Calculated properties

DFT-r2SCAN predicts that orthorhombic LiMn2S3 (space group Cmc2_1) has a ρ_calc of 2.85 g/cc, a cohesive energy Ec of 3.87 eV per atom and a Fermi-level density of states of 0.463 per eV per atom.

DFT-PBE gives LaMgIrSi2 (space group P4/nmm) a ρ_calc of 6.83 g/cc, an energy relative to competing phases of -24 meV atom⁻¹, a cohesive energy Ec of 5.22 eV per atom and a Fermi-level density of states of 0.41 per eV per atom.

r²SCAN+U gives rhombohedral ScCrV2O6 (space group R3) a ρ_calc of 4.71 g/cc.

DFT-r2SCAN gives cubic CuHS (space group P2_13) a ρ_calc of 3.40 g/cc, an energy relative to competing phases of 9 meV atom⁻¹ and a cohesive energy Ec of 3.26 eV per atom.

DFT-r2SCAN predicts that rhombohedral Nb2Co2GaSb (space group R3m) has a ρ_calc of 8.39 g/cc and a cohesive energy Ec of 5.02 eV per atom.

DFT-r2SCAN gives BaTeO4 (space group C2/c) a ρ_calc of 5.36 g/cc, an energy relative to competing phases of 9 meV atom⁻¹ and a cohesive energy Ec of 4.55 eV per atom.

DFT-r2SCAN gives SrRh6As4 (space group P-6m2) a ρ_calc of 9.58 g/cc, an energy relative to competing phases of 16 meV atom⁻¹, a cohesive energy Ec of 4.84 eV per atom and a Fermi-level density of states of 0.48 per eV per atom.

Experiment gives KGe (cubic, P-43n) a density of 2.78 g/cm³. DFT-r2SCAN predicts that monoclinic potassium germanide (KGe) (space group C2/c) has a ρ_calc of 2.85 g/cc, an energy relative to competing phases of 6 meV atom⁻¹ and a cohesive energy Ec of 2.65 eV per atom.